First-principles data

| crystal | theory | remark | log10 of the reverse reaction rate per site in s⁻¹ at unit coverages and 300 °C |
|---|---|---|---|
| reaction Hf(cyclo[C(CH2)CHCHCHCH])(MeCp)* → Hf(MeCp)* + cyclo[C(CH2)CHCHCHCH]* on Hf/N-terminated HfN(100) | harmonic transition-state theory on RPBE//rev-vdW-DF2 | the barrier may be far too high, as the path may not begin at the reactant's lowest pose; DFT didn't follow the whole path | 3.7 |